{"compound": "cubic W", "space_group": "Im-3m, #229", "system": "Br–vacancy complex, vacancies in equilibrium, under 1 bar of Br2, if no compound forms", "method": "r²SCAN", "remark": "not checked against measurements", "log₁₀ ceq (dissolved Br atoms per host atom, T = 100 °C)": -71.1, "log₁₀ ceq (dissolved Br atoms per host atom, T = 400 °C)": -41.0, "log₁₀ ceq (dissolved Br atoms per host atom, T = 800 °C)": -27.0}
{"compound": "Rh", "space_group": "Fm-3m", "system": "Br trapped at a vacancy, vacancies in equilibrium, under 1 bar of Br2, if no compound forms", "method": "r2SCAN+rVV10 on rescaled r2SCAN geometries", "remark": "not checked against measurements", "log₁₀ ceq (dissolved Br atoms per host atom, T = 100 °C)": -41.4, "log₁₀ ceq (dissolved Br atoms per host atom, T = 400 °C)": -24.5, "log₁₀ ceq (dissolved Br atoms per host atom, T = 800 °C)": -16.6}
{"compound": "NiAl", "space_group": "Pm-3m", "system": "interstitial Br, under 1 bar each of HBr and H2, if no compound forms", "method": "PBEsol on rescaled r2SCAN geometries", "remark": "not checked against measurements; the small cell strains the interstitial, raising its energy", "log₁₀ ceq (dissolved Br atoms per host atom, T = 100 °C)": -106.7, "log₁₀ ceq (dissolved Br atoms per host atom, T = 400 °C)": -61.2, "log₁₀ ceq (dissolved Br atoms per host atom, T = 800 °C)": -40.1}